ferroelectric LiNbO₃ (R3c, rhombohedral), (112̄0) face, thickness t = 10.4 Å
functional: DFT-LDA
E_vac − E_CBM: 3.9 eV
experiment: LiNbO3 (R3c): electron affinity 1.5 eV